Simulation summary

In experiments on AlN (wurtzite, P63mc), the band gap is 6.2 eV (300 K, direct). According to LC-ωPBE, aluminum nitride (Fm-3m) has a calculated largest gap near E_F of 11.95 eV and a calculated E_LUMO − E_HOMO of 11.95 eV.
At the PBEsol+U level, platinum-site iron in Ba3O4Pt (I4/mmm) (1 of 4 replaced) shows a calculated largest gap near E_F of 0.600 eV and a calculated E_LUMO − E_HOMO of 0.121 eV.
At the rev-vdW-DF2 level, AgC6F5 (Cmcm) shows a calculated largest gap near E_F of 2.915 eV and a calculated E_LUMO − E_HOMO of 2.915 eV.
According to DFT (PBEsol), a neutral manganese antisite on the selenium site in kieserite-type H2MnO5Se (cell size N_atoms = 36) (remark: not the ground state) has a calculated largest gap near E_F of 0.209 eV and a calculated E_LUMO − E_HOMO of 0.000 eV.